Computed values

BaSr4Ca (P4/mmm) by vdW-DF3-opt2 -> computed VBM–CBM gap 0.00 eV
PtPd4Bi, (010) thin film, film thickness ~8 Å, plane indexed on the ordered lattice by r2SCAN meta-GGA -> computed VBM–CBM gap 0.00 eV
Pb2SiGeO6 (Fm-3m) by MS2 -> computed VBM–CBM gap 0.52 eV
V5Pd7 (C2/m) by GGA-PBEsol -> computed VBM–CBM gap 0.00 eV